Computed values

Compound; Symmetry; System; Functional; Surface energy [J/m2]
monoclinic Pd8AuZn2(001) surface; C2/m; film thickness 17.8 Å; PBEsol; 1.88